DFT results

We ran r2SCAN on HSE06 geometries on the complex formed by a missing Mg atom and a substitutional B impurity at the Mg site in magnesium oxide (space group Fm-3m) (charge 0, spin 1/2, about Cs symmetry, nucleus: Mg with 6 O at 2.03 to 2.14 Å, 2.14 Å from the atom with the most spin, mean of 2 alike, the lower in isotropic coupling's size of 2 such) (remark: HSE06, which gave the structure, may spread the hole too far; the isotropic part lacks core polarization) and found that its isotropic ²⁵Mg hyperfine coupling a is 1.73 MHz and its axial ²⁵Mg hyperfine coupling b (A∥ = a + 2b) is -0.14 MHz.